{"formula": "Cd7S4Se3", "sg": "R3", "case": "Zn substituting for Cd (site 3 of 3), 1 in 14", "xc": "HSE06", "computed max. energy gap near E_F [eV]": 1.067, "computed ε(lowest unoccupied) − ε(highest occupied) [eV]": 1.067}